Simulation summary

compound; system; theory; remark; electron barrier height for polarization directed away from the interface [eV]; φ_Bn at the interface where P points from the film into the electrode [eV]; hole Schottky barrier height with polarization pointing away from the interface [eV]; hole injection barrier at the electrode to which the polarization points [eV]
thin-film AlN(0001) capacitor (wurtzite phase, LaO-terminated LaNiO₃(001) electrodes, short-circuited); 8 cation planes thick, cubic perovskite LaNiO3 strained to fit the film, abrupt single-domain model; PBEsol with a finer k-mesh on r²SCAN+rVV10 geometries; "the same calculation in HSE06 missed its lab check; an electrode reconstructed; a band edge is near the Fermi level in r2SCAN+rVV10, so carriers may spill into the film"; 4.02; 0.04; 0.04; 4.02